Computed values

- diffusion of Pd along the Σ11 (113)[1-10] symmetric tilt GB in fcc Ir: DFT-PBEsol (remark: the same calculation in r2SCAN missed its lab check) energy of the substitutional Pd above the most stable state of Pd there 0.00 eV, energy of the pair of substitutional Pd and a vacancy on Ir sites above the most stable state of Pd there 1.49 eV